First-principles data

According to LDA, neutral Ti on the Sn site (Ti_Sn) in S3SeSnTi in No. 156 (under +1.6% of biaxial strain in the (0001) plane, 24-atom cell, from the pure elements) (remark: doubtful: it includes the strain energy of another functional's geometry) has a formation energy E_f of -2.32 eV.